Computed values

Cu9Mg8Fe3Sb4O27 (P321) by r2SCAN+U -> energy gain ΔE of the lowest spin order identified, collinear or noncollinear, vs. the candidate's own order 22.1 meV per magnetic atom, stabilisation energy of non-collinear magnetic order at fixed crystal structure 25.3 meV per magnetic atom, relative spin angle θ for the closest neighbors that are not collinear 120 deg, stabilisation energy of non-collinear magnetic order with respect to the lowest-energy collinear order 22.1 meV per magnetic atom, E(lowest coplanar or collinear) − E(noncoplanar) 0.0 meV per magnetic atom, stabilization energy of the lowest collinear or noncollinear state relative to the ferromagnet 321 meV per magnetic atom
LaO(O2) (Cmcm) by r2SCAN meta-GGA -> energy gain ΔE of the lowest spin order identified, collinear or noncollinear, vs. the candidate's own order 0.0 meV per magnetic atom, stabilisation energy of non-collinear magnetic order at fixed crystal structure 0.0 meV per magnetic atom, stabilisation energy of non-collinear magnetic order with respect to the lowest-energy collinear order 0.0 meV per magnetic atom, E(lowest coplanar or collinear) − E(noncoplanar) 0.0 meV per magnetic atom, stabilization energy of the lowest collinear or noncollinear state relative to the ferromagnet 1 meV per magnetic atom, magnetisation with non-collinear order allowed 0.00 T
iron molybdenum oxide Fe2MoO4 (C2/m) by r2SCAN+U -> energy gain ΔE of the lowest spin order identified, collinear or noncollinear, vs. the candidate's own order 3.4 meV per magnetic atom, stabilisation energy of non-collinear magnetic order at fixed crystal structure 2.7 meV per magnetic atom, relative spin angle θ for the closest neighbors that are not collinear 136 deg, stabilisation energy of non-collinear magnetic order with respect to the lowest-energy collinear order 3.4 meV per magnetic atom, E(lowest coplanar or collinear) − E(noncoplanar) 0.0 meV per magnetic atom, stabilization energy of the lowest collinear or noncollinear state relative to the ferromagnet 209 meV per magnetic atom
Fe3InRh2O9 (R-3c) by r2SCAN+U -> energy gain ΔE of the lowest spin order identified, collinear or noncollinear, vs. the candidate's own order 17.2 meV per magnetic atom, stabilisation energy of non-collinear magnetic order at fixed crystal structure 20.4 meV per magnetic atom, relative spin angle θ for the closest neighbors that are not collinear 120 deg, stabilisation energy of non-collinear magnetic order with respect to the lowest-energy collinear order 17.2 meV per magnetic atom, E(lowest coplanar or collinear) − E(noncoplanar) 0.0 meV per magnetic atom, stabilization energy of the lowest collinear or noncollinear state relative to the ferromagnet 248 meV per magnetic atom
Mn2PN3 (Cmc21) by r2SCAN meta-GGA -> energy gain ΔE of the lowest spin order identified, collinear or noncollinear, vs. the candidate's own order 0.5 meV per magnetic atom, stabilisation energy of non-collinear magnetic order at fixed crystal structure 0.0 meV per magnetic atom, relative spin angle θ for the closest neighbors that are not collinear 150 deg, stabilisation energy of non-collinear magnetic order with respect to the lowest-energy collinear order 0.5 meV per magnetic atom, E(lowest coplanar or collinear) − E(noncoplanar) 0.0 meV per magnetic atom, stabilization energy of the lowest collinear or noncollinear state relative to the ferromagnet 315 meV per magnetic atom
zinc manganese oxide ZnMn3O4 (I-42m) by r2SCAN+U -> energy gain ΔE of the lowest spin order identified, collinear or noncollinear, vs. the candidate's own order 13.0 meV per magnetic atom, stabilisation energy of non-collinear magnetic order at fixed crystal structure 15.4 meV per magnetic atom, relative spin angle θ for the closest neighbors that are not collinear 119 deg, stabilisation energy of non-collinear magnetic order with respect to the lowest-energy collinear order 13.0 meV per magnetic atom, E(lowest coplanar or collinear) − E(noncoplanar) 0.0 meV per magnetic atom, stabilization energy of the lowest collinear or noncollinear state relative to the ferromagnet 142 meV per magnetic atom
lithium manganese tin oxide Li8Mn3Sn4O15 (Cm) by r2SCAN+U -> energy gain ΔE of the lowest spin order identified, collinear or noncollinear, vs. the candidate's own order 24.7 meV per magnetic atom, stabilisation energy of non-collinear magnetic order at fixed crystal structure 25.3 meV per magnetic atom, relative spin angle θ for the closest neighbors that are not collinear 120 deg, stabilisation energy of non-collinear magnetic order with respect to the lowest-energy collinear order 18.3 meV per magnetic atom, E(lowest coplanar or collinear) − E(noncoplanar) 0.0 meV per magnetic atom, stabilization energy of the lowest collinear or noncollinear state relative to the ferromagnet 228 meV per magnetic atom
CaCu3HfTc3O12 (R-3) by r2SCAN+U -> energy gain ΔE of the lowest spin order identified, collinear or noncollinear, vs. the candidate's own order 13.4 meV per magnetic atom, stabilisation energy of non-collinear magnetic order at fixed crystal structure 11.2 meV per magnetic atom, relative spin angle θ for the closest neighbors that are not collinear 130 deg, stabilisation energy of non-collinear magnetic order with respect to the lowest-energy collinear order 13.4 meV per magnetic atom, E(lowest coplanar or collinear) − E(noncoplanar) 0.0 meV per magnetic atom, magnetisation with non-collinear order allowed 0.15 T
Cu3Fe3Sc5CrO15 (P31m) by r2SCAN+U -> energy gain ΔE of the lowest spin order identified, collinear or noncollinear, vs. the candidate's own order 11.2 meV per magnetic atom, stabilisation energy of non-collinear magnetic order at fixed crystal structure 13.9 meV per magnetic atom, stabilisation energy of non-collinear magnetic order with respect to the lowest-energy collinear order 11.0 meV per magnetic atom, E(lowest coplanar or collinear) − E(noncoplanar) 0.0 meV per magnetic atom, stabilization energy of the lowest collinear or noncollinear state relative to the ferromagnet 198 meV per magnetic atom
manganese molybdenum oxide Mn2MoO6 (Cm) by r2SCAN+U -> energy gain ΔE of the lowest spin order identified, collinear or noncollinear, vs. the candidate's own order 0.0 meV per magnetic atom, stabilisation energy of non-collinear magnetic order at fixed crystal structure 0.0 meV per magnetic atom, stabilisation energy of non-collinear magnetic order with respect to the lowest-energy collinear order 0.0 meV per magnetic atom, E(lowest coplanar or collinear) − E(noncoplanar) 0.0 meV per magnetic atom, stabilization energy of the lowest collinear or noncollinear state relative to the ferromagnet 0.0 meV per magnetic atom, magnetisation with non-collinear order allowed 0.77 T
MnInGaAlO6 (Pna21) by r2SCAN meta-GGA -> energy gain ΔE of the lowest spin order identified, collinear or noncollinear, vs. the candidate's own order 0.5 meV per magnetic atom, stabilisation energy of non-collinear magnetic order at fixed crystal structure 0.0 meV per magnetic atom, stabilisation energy of non-collinear magnetic order with respect to the lowest-energy collinear order 0.0 meV per magnetic atom, E(lowest coplanar or collinear) − E(noncoplanar) 0.0 meV per magnetic atom, stabilization energy of the lowest collinear or noncollinear state relative to the ferromagnet 12 meV per magnetic atom, magnetisation with non-collinear order allowed 0.00 T
Ag11Mg11Fe3AlO3F39 (R3) by r2SCAN meta-GGA -> energy gain ΔE of the lowest spin order identified, collinear or noncollinear, vs. the candidate's own order 20.3 meV per magnetic atom, stabilisation energy of non-collinear magnetic order at fixed crystal structure 27.1 meV per magnetic atom, relative spin angle θ for the closest neighbors that are not collinear 120 deg, stabilisation energy of non-collinear magnetic order with respect to the lowest-energy collinear order 20.3 meV per magnetic atom, E(lowest coplanar or collinear) − E(noncoplanar) 0.0 meV per magnetic atom, stabilization energy of the lowest collinear or noncollinear state relative to the ferromagnet 353 meV per magnetic atom
manganese tungsten oxide Mn2WO6 (Cm) by r2SCAN+U -> energy gain ΔE of the lowest spin order identified, collinear or noncollinear, vs. the candidate's own order 0.0 meV per magnetic atom, stabilisation energy of non-collinear magnetic order at fixed crystal structure 0.0 meV per magnetic atom, stabilisation energy of non-collinear magnetic order with respect to the lowest-energy collinear order 0.0 meV per magnetic atom, E(lowest coplanar or collinear) − E(noncoplanar) 0.0 meV per magnetic atom, stabilization energy of the lowest collinear or noncollinear state relative to the ferromagnet 0.0 meV per magnetic atom, magnetisation with non-collinear order allowed 0.76 T
Cu2ZnO4 (Fd-3m) by r2SCAN+U -> energy gain ΔE of the lowest spin order identified, collinear or noncollinear, vs. the candidate's own order 0.9 meV per magnetic atom, stabilisation energy of non-collinear magnetic order at fixed crystal structure 0.9 meV per magnetic atom, stabilisation energy of non-collinear magnetic order with respect to the lowest-energy collinear order 0.9 meV per magnetic atom, stabilization energy of the lowest collinear or noncollinear state relative to the ferromagnet 1 meV per magnetic atom
calcium copper oxide CaCu3O4 (Pm-3n) by r2SCAN+U -> energy gain ΔE of the lowest spin order identified, collinear or noncollinear, vs. the candidate's own order 0.0 meV per magnetic atom, stabilisation energy of non-collinear magnetic order at fixed crystal structure 1.3 meV per magnetic atom, stabilisation energy of non-collinear magnetic order with respect to the lowest-energy collinear order 0.0 meV per magnetic atom, E(lowest coplanar or collinear) − E(noncoplanar) 0.0 meV per magnetic atom, stabilization energy of the lowest collinear or noncollinear state relative to the ferromagnet 74 meV per magnetic atom, magnetisation with non-collinear order allowed 0.00 T
La4Tc3O10(OH)4 (C2) by r2SCAN+rVV10 -> energy gain ΔE of the lowest spin order identified, collinear or noncollinear, vs. the candidate's own order 0.0 meV per magnetic atom, stabilisation energy of non-collinear magnetic order at fixed crystal structure 0.0 meV per magnetic atom, stabilisation energy of non-collinear magnetic order with respect to the lowest-energy collinear order 0.0 meV per magnetic atom, E(lowest coplanar or collinear) − E(noncoplanar) 0.0 meV per magnetic atom, stabilization energy of the lowest collinear or noncollinear state relative to the ferromagnet 39 meV per magnetic atom, magnetisation with non-collinear order allowed 0.00 T
Na3SrCrW2ReO12 (P2/c) by r2SCAN+U -> energy gain ΔE of the lowest spin order identified, collinear or noncollinear, vs. the candidate's own order 6.9 meV per magnetic atom, stabilisation energy of non-collinear magnetic order at fixed crystal structure 6.8 meV per magnetic atom, relative spin angle θ for the closest neighbors that are not collinear 112 deg, stabilisation energy of non-collinear magnetic order with respect to the lowest-energy collinear order 6.9 meV per magnetic atom, E(lowest coplanar or collinear) − E(noncoplanar) 0.0 meV per magnetic atom, stabilization energy of the lowest collinear or noncollinear state relative to the ferromagnet 115 meV per magnetic atom
magnesium manganese bismuth telluride Mg10MnBi6Te2 (Pm) by r2SCAN+rVV10 -> energy gain ΔE of the lowest spin order identified, collinear or noncollinear, vs. the candidate's own order 0.0 meV per magnetic atom, stabilisation energy of non-collinear magnetic order at fixed crystal structure 0.0 meV per magnetic atom, stabilisation energy of non-collinear magnetic order with respect to the lowest-energy collinear order 0.0 meV per magnetic atom, E(lowest coplanar or collinear) − E(noncoplanar) 0.0 meV per magnetic atom, stabilization energy of the lowest collinear or noncollinear state relative to the ferromagnet 123 meV per magnetic atom, magnetisation with non-collinear order allowed 0.00 T
LaCu3FeTc3O12 (R-3) by r2SCAN+U -> energy gain ΔE of the lowest spin order identified, collinear or noncollinear, vs. the candidate's own order 8.2 meV per magnetic atom, stabilisation energy of non-collinear magnetic order at fixed crystal structure 6.6 meV per magnetic atom, relative spin angle θ for the closest neighbors that are not collinear 55 deg, stabilisation energy of non-collinear magnetic order with respect to the lowest-energy collinear order 8.2 meV per magnetic atom, E(lowest coplanar or collinear) − E(noncoplanar) 0.0 meV per magnetic atom, stabilization energy of the lowest collinear or noncollinear state relative to the ferromagnet 191 meV per magnetic atom
MnAlSiPS3 (P3m1) by r2SCAN+rVV10 -> energy gain ΔE of the lowest spin order identified, collinear or noncollinear, vs. the candidate's own order 0.0 meV per magnetic atom, stabilisation energy of non-collinear magnetic order at fixed crystal structure 1.0 meV per magnetic atom, stabilisation energy of non-collinear magnetic order with respect to the lowest-energy collinear order 0.0 meV per magnetic atom, E(lowest coplanar or collinear) − E(noncoplanar) 0.0 meV per magnetic atom, stabilization energy of the lowest collinear or noncollinear state relative to the ferromagnet 19 meV per magnetic atom, magnetisation with non-collinear order allowed 0.00 T
titanium technetium oxide TiTcO4 (P1) by r2SCAN+U -> energy gain ΔE of the lowest spin order identified, collinear or noncollinear, vs. the candidate's own order 3.6 meV per magnetic atom, stabilisation energy of non-collinear magnetic order at fixed crystal structure 0.9 meV per magnetic atom, relative spin angle θ for the closest neighbors that are not collinear 129 deg, stabilisation energy of non-collinear magnetic order with respect to the lowest-energy collinear order 3.6 meV per magnetic atom, E(lowest coplanar or collinear) − E(noncoplanar) 0.0 meV per magnetic atom, stabilization energy of the lowest collinear or noncollinear state relative to the ferromagnet 108 meV per magnetic atom